Computed values

## gas-phase reaction e + CdI2 → CdI + I⁺ + 2e
r2SCAN-D4//ωB97X-D3(BJ) results
remark: not checked against measurements
thermochemical threshold energy at 0 K: 13.22 eV

## underdense amorphous InGaZnO4 of density 5.53 g/cm³, O atom (bonded to 1 In, 1 Ga and 1 Zn; 3.24 Å from the defect) at an O vacancy (charge +2; the missing O was bonded to 2 In and 1 Ga; nearest metals In at 2.4 Å, In at 2.5 Å, Ga at 2.9 Å, Ga at 3.0 Å and Zn at 3.1 Å)
r2SCAN meta-GGA results
remark: not checked against measurements; a learned potential made the glass; without the cell's charged background, about 0.2 eV higher per unit of positive charge; with the core hole its sign may differ
initial-state O 1s binding-energy shift (relative to its element's mean in the defect-free film): 0.23 eV
initial-state O 1s binding-energy shift (relative to the same atom without the defect): 0.16 eV

## densified amorphous SiO2, one N2 molecule, at one cell's lowest site, centred 2.89 Å from the nearest atom of the undisturbed glass, closest contact N to O 2.78 Å, at rest
r2SCAN+rVV10 results
remark: the glass is a bond-switching model
Bader charge of the molecule: -0.01 e
bond length in the molecule: 1.113 Å
largest displacement of an atom of the glass: 0.06 Å
strain energy of the glass: 0.01 eV

## the gas-phase insertion WF6 + SiCl2 → W(SiCl2F)F5
ωB97X-D3(BJ) results
Hirshfeld charge on the W in the product: 0.83 e
Hirshfeld charge on the Si in the product: 0.31 e

## Ti at the bcc Mo Σ5 (310)[001] symmetric tilt GB, one segregated atom for every 0.78 nm² of boundary
r2SCAN meta-GGA results
remark: this method missed its lab check
segregation energy from a substitutional site in bulk Mo (negative if bound) (most stable site): 0.11 eV

## wurtzite Zn0.67Mg0.33O with Sr on 4.17% of the cation sites, stress-free, one quasi-random Zn30Mg16Sr2O48 cell
r2SCAN+rVV10 results
mean Born effective charge of O (perpendicular to c): -1.98 e
mean Born effective charge of O (along c): -2.04 e

## amorphous HfO2 with 6.7 OH/nm², reaction O-H* + Hf(MeCp)2Me2 → O-Hf(MeCp)2Me* + CH4 (Hf(MeCp)2Me2 = dimethylbis(methylcyclopentadienyl)hafnium) at a full inhibitor layer of (dimethylamino)trimethylsilane (bound by SiMe3(NMe2) + H* → SiC3H9* + C2H7N; 2.5 per nm²), less one molecule per cell,, slab cell with a surface area of 1.19 nm²
HSE06-D3(BJ)//r2SCAN+rVV10 results
remark: not checked against measurements; one patch of a glass that a learned potential made
transition-state energy (relative to the separated reactants): 0.23 eV
activation barrier (from the adsorbed state): 1.52 eV
shift of the transition-state energy by the inhibitor (inhibited less uninhibited surface, each at its best site): 0.85 eV

## bare Cu(111), reaction HfCp(NMe2)3 → C11H22HfN3* + H* (by C-H scission; HfCp(NMe2)3 = (cyclopentadienyl)tris(dimethylamido)hafnium) at a full inhibitor layer of acetylacetone (enol) (bound by Hacac → C5H7O2* + ½ H2; 2.7 per nm²), 1.48 nm² cell, gas at 10 Pa
transition-state theory on optB88-vdW//r2SCAN+rVV10 results
remark: not checked against measurements; a product has no bond to the surface, and might desorb; the inhibitors move aside, over an unknown barrier; with estimated vibrations
log10 of the reverse rate constant in s⁻¹ (250 °C): 9.3

## perovskite SrTiO3 with 2 Sr replaced by Y and 2 Ti by Al in a supercell of 8 formula units, one SQS supercell relaxed to zero stress, P1 symmetry, pseudocubic a ≤ b ≤ c
DFT-LDA results
remark: not checked against measurements
lattice constant a: 3.800 Å
lattice constant b: 3.807 Å
lattice constant c: 3.811 Å
volume per formula unit: 55.13 Å³
mean bond angle at the anions that join octahedra: 162.4 degrees
largest deviation of a cell angle from 90°: 0.1 degrees

## rocksalt ZrN (space group No. 225), F diffusing interstitially, path: the lowest for long-range travel
r2SCAN meta-GGA results
remark: not checked against measurements
lowest principal value of the saddle's elastic dipole less the ground state's orientation average (positive if it expands the crystal): -15.2 eV
middle principal value of the saddle's elastic dipole less the ground state's orientation average (positive if it expands the crystal): 14.2 eV
highest principal value of the saddle's elastic dipole less the ground state's orientation average (positive if it expands the crystal): 20.8 eV

## F-terminated β-Ga2O3(010) (11.6 F/nm²), top Ga atom (originally bonded to 3 F and 2 O) carrying 1 acac (the surface has 1 F fewer), A = 1.37 nm² per surface cell
r2SCAN+rVV10 results
remark: the surface is metastable, as it has a lower form
Bader charge of the Ga atom: 2.09 e
total Bader charge of the ligands: -0.53 e
outward displacement of the Ga atom: 0.15 Å
length of the Ga atom's shortest bond to the surface: 1.89 Å
number of the Ga atom's remaining bonds to the surface: 4

## a-InGaZnO (In:Ga:Zn = 10:1:1) with one O atom replaced by N, O site with Ga–O = 1.83 Å, Zn–O = 1.94 Å and In–O = 2.13 Å before defect formation
HISS results
remark: a learned potential made the glass; not checked against measurements, and a related check on crystals missed; a single hole may be bound too weakly; one site in one model; may include the glass's own relaxation
transition level below conduction band (+1/0): 1.05 eV
transition level below conduction band (0/-1): 0.22 eV
transition level above valence band (+1/0): 1.97 eV
transition level above valence band (0/-1): 2.80 eV

## MoP (space group P-6m2), free-standing 1.12 nm thick (10-10) film, 8 atomic layers, unlike faces with the top one P-terminated, with 9.7 F atoms/nm² adsorbed in an ordered layer on the top face
r2SCAN meta-GGA results
density of states at the Fermi level (per atom of the conductor): 0.529 states/(eV atom)

## gaseous Mo(CH3O)Cp(CO)2
ωB97X-D3(BJ) results
dipole moment: 2.94 D

## CCHCHCC(C)O on Ir(111)
r2SCAN+rVV10//rev-vdW-DF2 results
remark: the same calculation in rev-vdW-DF2 missed its lab check
formation energy (against CH4(g), H2O(g) and H2(g)): 7.82 eV

## aqueous Si-O bond rupture in the Si(NHSiH3)2(OH)-OSiH3 cluster model of Si oxynitride with OH⁻ as the etching species, 3 additional explicit H₂O, etchant at 1 mol L⁻¹, associative reaction path
PBE0-D3(BJ)/SMD//B3LYP-D4 results
remark: this method missed its lab check
Gibbs energy barrier at 25 °C (largest rise from the reactants or any minimum reached first): 44.6 kJ/mol
log10 of the Eyring rate per bond in s⁻¹ (25 °C, 1 mol/L of etchant): 5.0